DFT results

Formula, Symmetry, Case, Theory, Remark, Result
LuFeNO, P4/mmm, spins up-up-down-down, DFT-PBEsol, -, total magnetic moment per atom 0.00 μB per atom
rhombohedral BiAlO3, R3c, -, MACE-MPA-0 (machine-learned potential), -, V/N 11.6 A^3/atom
Y5P, R-3m, -, optPBE-vdW, -, density of states within about 0.2 eV of the Fermi energy 1.266 states/eV per atom
MnFe4, "C2/m, No. 12", -, TM, -, calculated band gap 0.00 eV
Bi2TeO6, Cmce, -3% biaxial strain in the (100) plane, DFT-PBEsol, -, V/N 12.9 A^3/atom
MnCrF6, R-3, -, r²SCAN-L, doubtful: it includes the strain energy of another functional's geometry, heat of formation -2.71 eV/atom
RbCaSbBr6, "P-31c, No. 163", -, r²SCAN+rVV10, doubtful: it includes the strain energy of another functional's geometry, energy relative to the P312 ordering -0.249 meV atom⁻¹
TaZn3, "P-6m2, No. 187", -, TM, -, V/N 15.1 A^3/atom